Simulation summary

Crystal & Symmetry & Case & Theory & Result \\
\hline
4H-BaRuO$_3$ & - & +2% biaxial strain parallel to (0001) & CHGNet 0.3.0 (machine-learned potential) & strain energy per atom 4.363 meV/atom; ⟨σ$_∥$⟩ (tension positive) 2.462 GPa \\
TeSO$_6$ & I4/mmm, No. 139 & at a pressure of 7.5 GPa & PET-OMAD-S (machine-learned potential) & volume 13 A^3/atom \\
B$_2$NP & P$\bar{6}$m2, No. 187 & - & rev-vdW-DF2 & minimum optical phonon frequency ω$_{min}$ at the Γ point (imaginary modes negative) -223.3 cm-1 \\
K3NaTe2O6 & P-3 & - & DFT-PBEsol & lattice parameter a 6.097 Å; length of lattice vector c 6.715 Å; D$_{calc}$ 3.776 g cm⁻³; average nearest-neighbor distance ⟨d$_{NN}$⟩ 2.138 Å; shortest Te–neighbor distance in the first coordination shell 1.870 Å; longest Te–neighbour distance in the first coordination sphere 1.870 Å \\
Al$_2$NP & P3m1, No. 156 & - & DFT-PBEsol & D$_{calc}$ 2.749 g cm⁻³; average nearest-neighbor distance ⟨d$_{NN}$⟩ 2.025 Å; lattice parameter a 3.458 Å; length of lattice vector c 5.771 Å; mean first-shell distance at the Al site 2.014 Å \\
Fe$_3$Co$_2$Ni & Cmmm, No. 65 & -3% uniaxial deformation along [100] & DFT-PBEsol & longest Fe–neighbour distance in the first coordination sphere 3.159 Å; mean transverse normal strain 1.217 % \\
WNbCo$_6$ & P4/mmm, No. 123 & +3.6% biaxial strain parallel to (001) & DFT (r2SCAN) & volume 12 A^3/atom \\
TiPtSi & F222, No. 22 & - & DFT-PBE & volume 15 A^3/atom \\